DFT results

Within DFT-r2SCAN, NbMoSi4 [P2] is found to have a ⟨q_Bader⟩(Nb) of 0.86 e, a ⟨q_Bader⟩(Mo) of 0.26 e and a ⟨q_Bader⟩(Si) of -0.28 e.
the Cu-Zn-Al compound Cu2Zn6Al [C2/m] was studied in DFT-r2SCAN, where its ⟨q_Bader⟩(Cu) equals -0.47 e, its ⟨q_Bader⟩(Zn) equals -0.02 e and its ⟨q_Bader⟩(Al) equals 1.04 e.
the Ag-Zn compound Ag3Zn13 [Amm2] was studied in DFT-r2SCAN, where its ⟨q_Bader⟩(Ag) equals -0.33 e and its ⟨q_Bader⟩(Zn) equals 0.08 e.
Within r2SCAN+rVV10, C15H9Br2NO3 [P-1] is found to have a ⟨q_Bader⟩(C) of 0.08 e, a ⟨q_Bader⟩(H) of 0.09 e, a ⟨q_Bader⟩(O) of -0.71 e, a ⟨q_Bader⟩(N) of 0.31 e and a ⟨q_Bader⟩(Br) of -0.04 e.
LaScO2S [P4mm] was studied in DFT-r2SCAN, where its ⟨q_Bader⟩(La) equals 2.06 e, its ⟨q_Bader⟩(Sc) equals 2.04 e, its ⟨q_Bader⟩(O) equals -1.37 e and its ⟨q_Bader⟩(S) equals -1.37 e.
C26H22N4O4 [P-1] was studied in r2SCAN+rVV10, where its ⟨q_Bader⟩(C) equals 0.25 e, its ⟨q_Bader⟩(H) equals 0.13 e, its ⟨q_Bader⟩(O) equals -1.24 e and its ⟨q_Bader⟩(N) equals -1.07 e.
Within DFT-r2SCAN, niobium rhodium silicide (NbRhSi) [Pnma] is found to have a ⟨q_Bader⟩(Nb) of 1.24 e, a ⟨q_Bader⟩(Rh) of -1.14 e and a ⟨q_Bader⟩(Si) of -0.10 e.
Within DFT-r2SCAN, YMgPt4Al2 [R-3m] is found to have a ⟨q_Bader⟩(Y) of 1.87 e, a ⟨q_Bader⟩(Mg) of 1.63 e, a ⟨q_Bader⟩(Pt) of -1.89 e and a ⟨q_Bader⟩(Al) of 2.03 e.
Within r2SCAN+U, potassium plutonium fluoride (K2PuF7) [C2/c] is found to have a ⟨q_Bader⟩(K) of 0.91 e, a ⟨q_Bader⟩(Pu) of 3.02 e and a ⟨q_Bader⟩(F) of -0.69 e.
dysprosium iridium germanide (Dy4Ir7Ge6) [Im-3m] was studied in DFT-r2SCAN, where its ⟨q_Bader⟩(Dy) equals 1.70 e, its ⟨q_Bader⟩(Ir) equals -0.96 e and its ⟨q_Bader⟩(Ge) equals -0.01 e.
Ni2CoV3(PO4)6 [P1] was studied in r2SCAN+U, where its ⟨q_Bader⟩(Ni) equals 1.47 e, its ⟨q_Bader⟩(Co) equals 1.53 e, its ⟨q_Bader⟩(V) equals 2.31 e, its ⟨q_Bader⟩(P) equals 3.90 e and its ⟨q_Bader⟩(O) equals -1.45 e.
zinc palladium oxide (Zn2PdO4) [Imma] was studied in DFT-r2SCAN, where its ⟨q_Bader⟩(Zn) equals 1.36 e, its ⟨q_Bader⟩(Pd) equals 1.49 e and its ⟨q_Bader⟩(O) equals -1.05 e.
Within r2SCAN+rVV10, LiTl3U2S6 [C2/m] is found to have a ⟨q_Bader⟩(Li) of 0.92 e, a ⟨q_Bader⟩(Tl) of 0.60 e, a ⟨q_Bader⟩(U) of 2.07 e and a ⟨q_Bader⟩(S) of -1.14 e.
lanthanum arsenide (La3As2) [R-3m] was studied in r2SCAN+rVV10, where its ⟨q_Bader⟩(La) equals 1.16 e and its ⟨q_Bader⟩(As) equals -1.75 e.
C14H13BrO4 [P-1] was studied in r2SCAN+rVV10, where its ⟨q_Bader⟩(C) equals 0.28 e, its ⟨q_Bader⟩(H) equals 0.08 e, its ⟨q_Bader⟩(O) equals -1.19 e and its ⟨q_Bader⟩(Br) equals -0.09 e.
Within DFT-r2SCAN, the Cu-Ag-Au compound Cu2AgAu3 [P4/mmm] is found to have a ⟨q_Bader⟩(Cu) of 0.37 e, a ⟨q_Bader⟩(Ag) of 0.20 e and a ⟨q_Bader⟩(Au) of -0.31 e.